Relaxed structures from a DFT study of N on O's site near the interface of amorphous HfO2 on amorphous InGaZn4O7

They can include metastable forms and reference structures, such as a clean host or a free molecule. Learned potentials proposed many of the starting structures, and made any amorphous part.

A periodic cell (Ga11Hf40In11NO156Zn44, charge +3), relaxed in HSE06:
263
Lattice="11 0 0 0 11 0 0 0 26.5684" pbc="T T T"
O 4.296 8.757 0.511
O 2.944 6.61 0.618
O 0.15 7.298 0.633
In 1.454 2.497 0.852
Zn 1.998 8.318 0.879
O 9.467 9.476 0.934
Zn 10.851 10.898 0.928
O 6.46 8.548 0.953
Zn 7.468 6.784 1.129
O 1.682 10.126 1.162
O 6.162 5.379 1.33
Zn 5.913 1.828 1.419
O 1.335 4.484 1.373
O 5.303 10.998 1.448
N 5.177 8.204 1.479
In 7.61 10.342 1.682
Zn 4.462 6.179 1.828
Zn 3.36 10.941 1.899
O 10.792 1.606 2
Zn 10.085 7.966 2.243
O 7.74 1.317 2.354
O 2.622 1.734 2.419
O 5.367 3.162 2.645
Ga 9.221 2.276 2.808
O 8.802 4.031 2.801
Zn 6.845 4.33 2.812
O 8.434 7.135 2.757
Zn 1.464 5.233 3.081
O 3.439 5.626 3.435
Zn 5.236 8.819 3.387
Zn 0.963 1.793 3.655
In 3.672 3.155 3.657
O 0.08 6.431 3.713
O 6.942 9.83 3.671
O 4 10.366 3.843
O 10.252 9.127 3.969
In 8.96 5.678 4.167
Zn 5.739 0.328 4.316
O 1.723 3.538 4.279
O 9.972 1.811 4.521
O 2.164 8.277 4.486
O 6.969 4.944 4.694
Zn 8.248 8.82 4.727
Ga 0.379 7.884 4.792
Zn 10.194 10.904 4.778
Ga 3.339 6.805 4.874
O 4.976 7.649 5.029
O 1.32 0.284 5.057
O 4.94 2.044 5.05
Ga 2.718 9.967 5.082
Zn 6.277 3.389 5.527
O 8.238 7.175 5.712
Zn 0.965 4.592 5.775
O 9.995 4.9 5.864
Zn 9.527 2.999 6.106
O 8.902 10.299 6.118
O 2.402 5.896 6.203
Zn 6.429 6.271 6.185
O 6.003 10.788 6.307
Ga 1.208 1.325 6.626
O 0.077 7.834 6.596
Zn 5.237 8.947 6.604
O 7.735 2.336 6.703
Zn 4.673 1.224 6.79
O 3.332 9.582 6.779
Ga 7.668 0.429 6.91
O 0.49 2.978 6.877
O 5.371 4.554 6.939
In 9.444 6.496 7.316
O 2.844 1.121 7.424
Zn 10.27 9.506 7.478
Zn 3.678 5.182 7.587
O 0.052 0.329 7.658
O 5.884 7.569 7.81
Zn 1.52 7.299 7.961
O 7.841 5.3 8.072
In 6.596 3.589 8.435
Ga 2.67 10.391 8.419
O 5.272 1.941 8.519
O 7.656 0.147 8.714
Zn 0.687 3.894 8.676
O 10.974 5.751 8.662
O 9.333 8.314 8.743
O 3.215 6.762 8.787
O 1.329 9.127 8.78
O 2.639 4.056 8.947
Zn 3.342 2.265 9.218
Zn 4.52 8.155 9.278
Ga 0.257 0.936 9.398
In 6.838 6.428 9.466
O 4.214 10.115 9.506
Zn 5.791 0.369 9.565
O 2.051 0.68 9.818
O 10.748 2.617 9.783
O 5.391 4.935 10.018
In 8 9.432 9.951
O 10.087 10.91 10.348
O 7.383 3.152 10.423
Ga 10.391 6.016 10.408
Zn 8.251 1.414 10.491
In 3.329 5.466 10.472
O 6.31 8.172 10.466
In 0.136 9.073 10.522
O 8.54 6.185 10.812
O 6.998 0.016 11.124
O 4.071 2.093 11.064
O 0.657 7.162 11.054
Zn 5.584 3.371 11.372
O 3.886 7.265 11.487
In 3.402 10.985 11.518
Zn 8.511 4.336 11.574
O 10.525 4.624 11.64
O 9.167 8.911 11.614
Zn 10.831 2.693 11.748
O 1.656 9.829 11.962
O 2.426 4.709 12.184
Zn 2.237 7.966 12.171
Ga 5.399 8.062 12.173
O 9.144 1.685 12.299
Zn 9.516 10.748 12.313
Zn 2.777 2.697 12.424
Zn 8.445 7.373 12.534
O 4.835 9.758 12.495
O 1.052 1.875 12.974
Zn 6.406 10.874 12.983
Zn 0.561 5.542 13.093
O 5.173 4.044 13.183
O 6.585 7.124 13.216
O 3.806 0.897 13.468
O 8.23 4.19 13.499
O 6.601 1.684 13.809
Zn 3.512 4.985 13.823
O 1.52 7.19 13.755
Zn 1.125 10.93 13.756
Ga 8.318 2.373 13.864
Zn 6.532 5.182 13.863
O 9.689 6.705 13.865
O 10.279 10.054 13.923
Zn 10.849 8.2 14.332
O 7.194 9.65 14.305
O 2.965 3.137 14.43
O 10.934 4.324 14.638
Zn 4.116 10.264 14.641
Hf 4.848 2.232 14.717
O 4.532 8.27 14.814
O 2.213 9.767 14.944
Hf 1.108 2.721 15.01
O 9.357 1.619 15.179
Hf 9.293 5.336 15.352
Hf 8.787 10.374 15.396
O 3.084 5.774 15.515
O 7.263 5.987 15.503
Hf 2.62 7.75 15.466
Hf 6.509 7.938 15.48
O 0.998 0.897 15.64
O 4.818 0.704 16.042
O 5.066 3.785 16.055
O 8.515 8.393 16.094
O 8.186 3.841 16.206
O 0.669 7.977 16.17
O 7.595 0.505 16.57
O 10.279 10.049 16.654
O 1.803 3.344 16.824
Hf 1.342 10.308 16.909
O 5.407 6.582 17.026
O 5.945 9.116 17.044
O 9.826 6.078 17.147
Hf 8.762 2.145 17.196
Hf 3.371 4.633 17.186
O 2.925 8.791 17.242
Hf 6.574 4.761 17.338
Hf 10.099 8.091 17.458
Hf 5.892 0.085 17.686
O 1.951 0.737 18.127
O 10.242 3.552 18.057
Hf 4.522 7.952 18.195
O 10.14 1.081 18.316
O 7.245 2.855 18.298
O 3.001 6.252 18.367
Hf 0.901 2.333 18.531
O 4.897 4.271 18.52
O 7.666 5.791 18.714
O 0.334 9.433 18.672
O 8.77 8.683 18.949
O 7.48 0.257 19.045
O 4.737 9.908 18.968
O 5.101 1.511 19.237
O 2.327 3.826 19.216
Hf 9.513 5.114 19.179
O 0.337 6.918 19.413
Hf 9.37 10.636 19.567
O 5.659 7.476 19.879
Hf 4.183 3.24 20.101
Hf 1.877 5.72 20.081
Hf 7.188 1.995 20.27
Hf 7.671 7.761 20.347
O 8.62 3.641 20.38
Hf 1.037 8.765 20.398
O 0.61 2.02 20.544
O 2.379 10.305 20.625
Hf 4.327 10.985 20.551
O 10.922 4.701 20.739
O 2.75 7.596 20.675
O 8.953 1.131 20.852
O 8.965 6.419 20.915
O 5.896 3.414 21.118
O 10.851 10.344 21.085
O 3.308 1.677 21.19
O 3.578 5.026 21.203
O 8.345 9.528 21.336
O 6.151 0.52 21.429
Hf 9.97 2.734 21.571
Hf 4.681 7.422 21.692
Hf 1.556 0.726 21.846
O 4.7 9.475 21.909
O 10.897 7.994 22.153
O 6.692 8.023 22.251
Hf 10.243 5.882 22.39
O 1.392 5.988 22.357
O 7.854 2.536 22.71
O 5.705 5.914 22.721
Hf 6.558 10.094 22.712
Hf 6.548 4.083 22.949
Hf 9.881 9.902 22.894
O 10.82 1.183 22.971
O 1.77 3.328 23.021
Hf 2.992 4.753 23.145
O 1.5 9.764 23.085
O 10.281 3.956 23.188
O 8.265 5.537 23.414
O 3.542 7.347 23.38
Hf 1.512 7.747 23.514
O 4.63 3.511 23.635
O 8.258 10.924 23.556
O 2.346 1.012 23.799
O 8.739 8.37 23.937
Hf 7.09 7.063 24.132
O 5.686 0.536 24.229
Hf 0.498 2.553 24.474
O 0.004 6.799 24.61
Hf 7.751 1.528 24.658
O 5.72 8.735 24.675
Hf 3.979 1.962 24.825
O 7.159 3.601 24.944
Zn 9.094 4.203 24.877
O 2.542 5.773 24.881
O 10.741 9.719 24.863
O 9.493 2.156 25.128
Hf 1.754 10.528 25.063
O 5.587 6.109 25.339
O 2.255 8.528 25.329
Hf 4.018 7.286 25.433
O 2.386 2.973 25.609
O 10.943 4.19 25.696
Hf 9.797 8.142 25.711
O 3.609 0.111 25.822
O 8.241 6.886 25.939
O 0.71 1.019 26.011
Hf 5.487 10.322 26.003
Zn 5.889 4.347 26.25
O 7.305 0.191 26.264
O 5.143 2.531 26.334
Hf 1.106 5.663 26.322

A periodic cell (Ga11Hf40In11NO156Zn44, charge +2, net moment 1 μB), relaxed in HSE06:
263
Lattice="11 0 0 0 11 0 0 0 26.5684" pbc="T T T"
O 4.534 8.517 0.342
O 7.184 8.961 0.315
O 2.828 6.573 0.539
O 0.071 7.257 0.598
In 1.813 2.521 0.755
Zn 1.875 8.276 0.871
O 9.773 9.558 0.87
Zn 7.311 7.034 1.048
Zn 0.118 10.961 1.03
Zn 5.661 1.738 1.168
O 1.422 4.468 1.344
O 6.142 5.451 1.364
O 1.76 9.99 1.538
In 7.944 10.466 1.538
O 5.23 10.849 1.464
N 4.785 8.023 1.556
Zn 4.348 6.132 1.843
O 0.2 1.733 1.968
Zn 3.345 10.903 2.06
Zn 10.126 8.014 2.225
O 2.92 1.809 2.369
O 5.713 2.909 2.645
O 8.987 4.049 2.657
Zn 7.014 4.298 2.666
O 8.422 7.2 2.712
O 8.689 0.851 2.814
Ga 9.663 2.396 2.81
Zn 5.422 9.268 2.814
Zn 1.546 5.159 3.106
O 3.572 5.549 3.52
In 3.944 3.202 3.647
O 0.18 6.462 3.642
O 7.045 9.896 3.564
Zn 1.266 1.75 3.696
O 10.285 9.133 3.923
O 4.158 10.353 3.934
In 9.102 5.675 4.095
O 1.95 3.547 4.298
Zn 9.72 0.049 4.369
Zn 5.853 0.294 4.451
O 2.324 8.225 4.519
Zn 8.243 8.655 4.472
O 10.326 1.959 4.562
O 7.149 4.835 4.583
Ga 0.482 7.941 4.729
O 1.598 0.292 5.036
Ga 3.507 6.769 4.965
O 5.064 2.064 5.072
Ga 2.869 9.918 5.149
Zn 6.475 3.33 5.52
O 5.121 7.398 5.536
O 8.338 7.14 5.64
Zn 1.103 4.557 5.811
O 10.121 4.926 5.831
Zn 6.572 6.115 6.047
O 8.872 10.406 6.003
Zn 9.68 3.018 6.123
O 2.456 5.943 6.279
O 6.02 10.829 6.391
O 0.194 7.915 6.545
Ga 1.257 1.267 6.577
O 7.856 2.384 6.705
Zn 4.709 1.306 6.816
Zn 5.351 8.92 6.806
Ga 7.707 0.479 6.939
O 0.62 2.957 6.906
O 5.418 4.516 6.872
O 3.347 9.427 6.885
Zn 10.207 9.574 7.232
In 9.527 6.542 7.3
O 2.904 1.082 7.432
O 0.123 0.287 7.643
Zn 3.77 5.197 7.614
Zn 1.985 7.647 7.655
O 7.689 5.517 7.971
In 6.631 3.678 8.446
O 6.299 8.295 8.383
O 5.286 2.049 8.525
Ga 2.725 10.45 8.49
O 7.709 0.244 8.737
Zn 0.692 3.876 8.694
O 10.758 5.583 8.704
O 9.397 8.418 8.651
O 3.493 6.865 8.774
O 1.491 9.122 8.868
O 2.65 4.14 8.962
Zn 3.334 2.332 9.232
Ga 0.277 0.919 9.385
Zn 5.77 0.544 9.638
In 6.792 6.488 9.585
O 4.229 10.242 9.632
Zn 4.593 8.3 9.656
O 2.067 0.785 9.825
O 10.713 2.591 9.771
In 7.707 9.354 9.796
O 5.386 4.943 10.029
In 10.881 8.954 10.21
Zn 8.311 1.355 10.427
O 7.399 3.131 10.409
Ga 10.334 5.924 10.44
O 10.125 10.914 10.352
In 3.331 5.558 10.471
O 8.489 6.116 10.84
O 6.242 8.04 10.891
O 0.538 7.174 11.007
O 6.956 0.015 11.097
O 4.088 2.122 11.062
Zn 5.591 3.375 11.365
O 8.997 8.887 11.452
In 3.347 0.022 11.552
Zn 8.486 4.279 11.616
O 3.748 7.332 11.594
Zn 10.793 2.62 11.731
O 10.503 4.567 11.691
O 1.596 9.924 11.98
Zn 2.018 8.055 12.095
O 2.432 4.721 12.169
Zn 9.49 10.63 12.241
O 9.12 1.612 12.302
Zn 2.772 2.715 12.424
Zn 8.304 7.406 12.486
Ga 5.196 8.032 12.558
O 4.775 9.826 12.609
O 1.042 1.893 12.974
Zn 6.44 10.829 12.955
Zn 0.601 5.469 13.076
O 5.16 4.017 13.194
O 6.546 7.058 13.393
O 3.738 0.988 13.475
O 8.202 4.119 13.535
O 1.437 7.166 13.71
Zn 1.057 10.887 13.711
O 6.57 1.638 13.82
Zn 3.505 4.991 13.815
Ga 8.297 2.288 13.859
Zn 6.514 5.126 13.924
O 9.543 6.685 13.85
O 10.2 9.988 13.917
Zn 10.746 8.124 14.313
O 7.185 9.616 14.324
O 2.94 3.18 14.459
O 10.934 4.298 14.63
O 4.51 8.174 14.644
Zn 4.082 10.286 14.584
Hf 4.823 2.235 14.704
O 2.205 9.759 14.915
Hf 1.093 2.683 14.988
O 9.31 1.562 15.21
Hf 9.256 5.274 15.3
Hf 2.572 7.738 15.379
Hf 8.768 10.319 15.436
O 3.049 5.773 15.513
Hf 6.523 7.877 15.512
O 0.945 0.852 15.615
O 7.237 5.921 15.585
O 4.776 0.698 16.034
O 5.05 3.794 16.071
O 0.63 7.933 16.127
O 8.144 3.793 16.217
O 8.469 8.356 16.15
O 7.559 0.457 16.618
O 10.261 9.981 16.719
O 1.773 3.302 16.82
Hf 1.314 10.253 16.876
O 5.377 6.594 17.018
O 5.85 9.116 17.012
O 9.752 6.016 17.089
Hf 8.712 2.12 17.215
Hf 3.321 4.622 17.17
O 2.91 8.748 17.158
Hf 6.552 4.753 17.345
Hf 10.131 7.991 17.506
Hf 5.829 0.071 17.677
O 1.895 0.682 18.106
O 10.201 3.51 18.067
Hf 4.46 7.944 18.175
O 10.079 1.031 18.336
O 7.218 2.881 18.333
O 2.938 6.237 18.379
Hf 0.856 2.289 18.503
O 4.852 4.304 18.514
O 0.471 9.244 18.677
O 7.642 5.876 18.751
O 8.771 8.674 18.976
O 4.682 9.906 18.984
O 7.399 0.27 19.095
O 5.072 1.526 19.241
O 2.268 3.817 19.186
Hf 9.526 5.125 19.158
O 0.133 6.655 19.221
Hf 9.259 10.642 19.607
O 5.535 7.41 19.872
Hf 1.774 5.697 20.048
Hf 4.132 3.272 20.088
Hf 7.594 7.642 20.245
Hf 7.141 2.025 20.309
O 8.586 3.647 20.415
O 0.53 2.006 20.502
Hf 1.071 8.898 20.496
Hf 4.326 0.027 20.568
O 2.36 10.402 20.646
O 2.632 7.55 20.692
O 10.859 4.659 20.792
O 8.894 1.155 20.907
O 8.918 6.397 20.917
O 3.28 1.735 21.148
O 5.853 3.484 21.108
O 10.783 10.388 21.072
O 3.391 4.898 21.279
O 8.281 9.544 21.362
O 6.102 0.56 21.502
Hf 9.95 2.775 21.576
Hf 4.6 7.432 21.718
Hf 1.524 0.85 21.868
O 4.709 9.462 21.862
O 10.825 7.975 22.121
O 6.674 7.934 22.15
O 1.274 5.916 22.413
Hf 10.123 5.862 22.429
Hf 6.61 10.004 22.656
O 7.751 2.573 22.752
O 1.453 3.036 22.827
O 5.561 5.941 22.799
Hf 9.851 9.938 22.902
Hf 6.428 4.114 22.959
O 1.466 9.713 22.978
O 10.764 1.069 23.067
Hf 2.68 4.477 23.143
O 10.116 3.946 23.268
O 8.12 5.543 23.349
O 3.415 7.465 23.377
Hf 1.362 7.711 23.529
O 4.494 3.46 23.583
O 2.592 0.869 23.662
O 8.199 10.907 23.653
O 8.628 8.384 23.968
Hf 7.001 7.091 24.115
O 5.713 0.676 24.369
O 5.802 8.868 24.455
Hf 7.718 1.628 24.633
Hf 0.216 2.557 24.573
O 10.849 6.763 24.594
Hf 4.026 1.849 24.773
O 2.389 5.719 24.801
O 10.774 9.574 24.771
Hf 1.818 10.495 24.914
O 7.054 3.647 25.011
Zn 8.876 4.654 25.12
O 9.445 2.007 25.327
O 2.199 3.036 25.322
O 5.55 6.199 25.384
Hf 3.839 7.159 25.359
O 2.176 8.518 25.362
Hf 9.652 8.175 25.742
O 10.71 4.225 25.768
O 3.65 10.986 25.813
O 8.293 6.582 25.879
O 0.868 0.938 25.982
Hf 5.647 10.244 26.017
Zn 5.776 4.414 26.298
Hf 0.984 5.627 26.32
O 4.677 2.778 26.436
O 7.111 0.727 26.53

A periodic cell (Ga11Hf40In11NO156Zn44, charge +2, net moment 1 μB), relaxed in HSE06:
263
Lattice="11 0 0 0 11 0 0 0 26.5684" pbc="T T T"
O 4.423 8.533 0.426
O 2.881 6.499 0.539
O 0.137 7.261 0.604
In 1.512 2.529 0.833
O 6.879 9.055 0.777
Zn 1.986 8.251 0.888
O 9.733 9.53 0.862
Zn 0.12 10.888 1.005
Zn 7.314 7.154 1.129
O 6.132 5.587 1.346
Zn 5.941 1.839 1.399
O 1.306 4.496 1.411
O 5.174 0.04 1.47
O 1.781 9.996 1.475
In 8.031 10.576 1.541
N 4.542 8.124 1.705
Zn 4.339 6.154 1.925
O 10.882 1.645 1.989
Zn 3.316 10.987 2.097
Zn 10.144 7.98 2.221
O 7.85 1.479 2.277
O 2.653 1.825 2.449
O 5.431 3.244 2.603
Zn 5.607 9.395 2.621
O 8.9 4.164 2.705
Zn 6.911 4.442 2.721
Ga 9.33 2.412 2.764
O 8.426 7.291 2.794
Zn 1.478 5.226 3.137
O 3.462 5.602 3.585
O 7.126 10.049 3.594
Zn 1.024 1.848 3.697
In 3.753 3.214 3.683
O 0.125 6.517 3.67
O 10.325 9.185 3.935
O 4.09 10.455 3.942
In 9.043 5.741 4.139
Zn 5.814 0.319 4.431
O 1.782 3.582 4.354
O 10.024 1.887 4.485
Zn 8.261 8.754 4.516
O 7.098 4.897 4.647
O 2.283 8.27 4.567
Zn 10.194 10.958 4.74
Ga 0.458 7.957 4.775
O 4.999 2.087 5.043
Ga 3.457 6.817 5.015
O 1.37 0.29 5.067
Ga 2.82 9.979 5.138
Zn 6.37 3.375 5.5
O 5.068 7.405 5.617
O 8.302 7.213 5.682
Zn 1.021 4.628 5.868
O 10.051 4.954 5.858
Zn 9.578 3.051 6.095
Zn 6.54 6.16 6.107
O 8.921 10.382 6.09
O 2.4 5.989 6.352
O 6.034 10.856 6.376
Ga 1.231 1.32 6.635
O 0.146 7.905 6.58
O 7.788 2.404 6.711
Zn 4.698 1.312 6.795
Zn 5.36 8.982 6.764
Ga 7.715 0.492 6.94
O 0.507 2.974 6.892
O 5.365 4.522 6.898
O 3.348 9.521 6.866
In 9.472 6.567 7.336
O 2.879 1.129 7.418
Zn 10.229 9.552 7.382
O 0.109 0.306 7.678
Zn 3.737 5.203 7.65
Zn 1.888 7.577 7.727
O 7.647 5.524 7.983
O 6.332 8.314 8.345
In 6.605 3.659 8.43
O 5.262 2.031 8.514
Ga 2.692 10.451 8.466
O 7.711 0.248 8.742
Zn 0.648 3.877 8.709
O 10.744 5.599 8.713
O 9.408 8.382 8.739
O 1.438 9.126 8.838
O 3.451 6.883 8.87
O 2.611 4.13 8.953
Zn 3.327 2.332 9.236
Ga 0.257 0.915 9.425
Zn 4.639 8.334 9.488
Zn 5.75 0.534 9.63
In 6.763 6.454 9.619
O 4.203 10.236 9.599
O 2.054 0.763 9.825
O 10.697 2.587 9.791
In 7.714 9.338 9.797
O 5.346 4.911 10.011
In 10.94 8.961 10.333
Zn 8.272 1.358 10.423
O 7.377 3.134 10.397
O 10.115 10.887 10.371
In 3.305 5.514 10.511
Ga 10.31 5.929 10.453
O 8.461 6.123 10.861
O 6.096 7.998 10.851
O 4.09 2.08 11.049
O 0.553 7.134 11.045
O 6.928 10.981 11.086
Zn 5.578 3.353 11.361
O 8.954 8.871 11.48
In 3.329 10.978 11.537
Zn 8.45 4.275 11.628
O 10.45 4.561 11.696
Zn 10.777 2.628 11.755
O 1.584 9.82 11.93
O 3.718 6.979 12.008
O 2.317 4.609 12.119
Zn 2.056 7.974 12.179
Zn 9.417 10.635 12.239
O 9.087 1.614 12.28
Zn 2.758 2.664 12.411
Zn 8.317 7.392 12.543
Ga 5.179 7.966 12.568
O 4.724 9.751 12.578
Zn 6.379 10.795 12.937
O 1.022 1.839 12.967
Zn 0.547 5.459 13.091
O 5.146 4.018 13.162
O 6.552 7.039 13.407
O 3.718 0.94 13.454
O 8.186 4.113 13.547
Zn 3.482 5.065 13.676
Zn 1.043 10.867 13.698
O 6.545 1.623 13.775
Ga 8.27 2.285 13.847
O 1.393 7.131 13.78
O 9.562 6.664 13.88
O 10.199 9.979 13.874
Zn 6.497 5.097 13.955
Zn 10.748 8.132 14.341
O 7.165 9.599 14.285
O 2.95 3.185 14.42
O 10.919 4.271 14.642
Zn 4.075 10.261 14.605
Hf 4.81 2.224 14.677
O 4.514 8.202 14.712
O 2.185 9.73 14.898
Hf 1.117 2.685 14.974
O 9.296 1.535 15.172
Hf 9.277 5.274 15.354
Hf 2.576 7.722 15.425
Hf 8.739 10.336 15.369
O 3.09 5.761 15.45
Hf 6.502 7.851 15.52
O 0.962 0.856 15.599
O 7.261 5.903 15.601
O 4.775 0.685 16.014
O 5.083 3.767 16.029
O 8.47 8.354 16.109
O 8.187 3.775 16.225
O 0.642 7.964 16.17
O 7.543 0.461 16.56
O 10.24 10.012 16.628
O 1.803 3.307 16.803
Hf 1.303 10.275 16.864
O 5.383 6.573 17.016
O 5.87 9.1 17.009
Hf 3.368 4.606 17.104
O 9.821 6.043 17.144
Hf 8.728 2.081 17.203
O 2.906 8.761 17.197
Hf 6.578 4.712 17.353
Hf 10.075 8.059 17.457
Hf 5.851 0.061 17.659
O 10.233 3.513 18.046
O 1.928 0.7 18.078
Hf 4.477 7.926 18.189
O 10.128 1.042 18.306
O 7.229 2.835 18.312
O 2.967 6.21 18.304
Hf 0.894 2.303 18.499
O 4.867 4.251 18.483
O 7.659 5.77 18.723
O 0.308 9.406 18.657
O 8.74 8.662 18.937
O 7.475 0.256 19.031
O 4.729 9.876 18.965
O 5.09 1.481 19.216
O 2.305 3.789 19.2
Hf 9.514 5.083 19.162
O 0.322 6.893 19.391
Hf 9.354 10.608 19.559
O 5.643 7.443 19.864
Hf 1.87 5.692 20.032
Hf 4.171 3.216 20.062
Hf 7.184 1.969 20.293
Hf 7.651 7.723 20.332
O 8.63 3.604 20.364
Hf 1.047 8.749 20.373
O 0.604 1.984 20.514
Hf 4.333 10.965 20.54
O 2.771 7.569 20.592
O 2.378 10.299 20.551
O 10.917 4.67 20.722
O 8.956 1.099 20.866
O 8.962 6.394 20.901
O 5.879 3.41 21.092
O 10.862 10.32 21.065
O 3.305 1.658 21.156
O 3.544 4.981 21.177
O 8.34 9.502 21.319
O 6.14 0.501 21.443
Hf 9.988 2.717 21.549
Hf 4.665 7.411 21.678
Hf 1.568 0.702 21.807
O 4.684 9.456 21.903
O 10.894 7.989 22.133
O 6.685 8.001 22.226
O 1.377 5.981 22.326
Hf 10.229 5.859 22.377
O 7.82 2.542 22.67
O 5.679 5.899 22.69
Hf 6.524 10.062 22.749
Hf 9.839 9.896 22.843
O 1.69 3.271 22.944
Hf 6.503 4.083 22.937
O 10.833 1.116 22.958
O 1.675 9.713 22.999
Hf 2.931 4.672 23.096
O 10.259 3.935 23.176
O 8.254 5.53 23.402
O 3.507 7.327 23.356
Hf 1.469 7.733 23.505
O 4.595 3.465 23.607
O 8.239 10.896 23.573
O 2.392 1.017 23.748
O 8.738 8.358 23.91
Hf 7.098 7.067 24.13
O 5.72 0.553 24.247
Hf 0.506 2.483 24.465
Hf 7.751 1.563 24.608
O 10.961 6.734 24.59
O 5.805 8.783 24.61
O 10.839 9.603 24.708
Hf 4.046 1.9 24.849
O 2.483 5.702 24.821
O 7.151 3.615 24.944
Zn 9.1 4.186 24.858
Hf 1.848 10.487 24.943
O 9.524 2.116 25.089
O 5.584 6.102 25.299
O 2.237 8.482 25.343
Hf 3.938 7.156 25.389
O 2.384 2.934 25.565
O 10.947 4.109 25.704
Hf 9.804 8.126 25.674
O 3.667 10.999 25.765
O 8.223 6.914 25.95
O 0.811 0.916 25.999
Hf 5.622 10.258 26.077
O 7.266 0.488 26.31
Zn 5.915 4.407 26.304
Hf 1.065 5.622 26.308
O 5.09 2.623 26.368
